{"formula": "N vacancy near the interface of SiO2 on Si3N4", "case": "a-Si3N4 side, 5.0 Å from interface 2, site with 3 Si nearest neighbors", "xc": "HISS", "remark": "one site in one model; a metastable level in HSE06; the same calculation in HSE06 missed its lab check", "E_t − E_v (+1/0), a-Si3N4 [eV]": 2.52, "E_t − E_v (0/-1), a-Si3N4 [eV]": 1.44}